Computed values

Calculations on K2RuCl4Br2 [#139] with TM yield a density of states within about 0.2 eV of the Fermi level of 0.532 states/eV per atom, a spin polarisation near the Fermi level of -99.99 % and a largest spin moment on one atom of 1.431 μB. Calculations on Sb substituting for Se in Hf2TaS4Se2 [P-1] (1 in 8) with HSE12s yield a density of states within about 0.4 eV of the Fermi level of 0.187 states/eV per atom.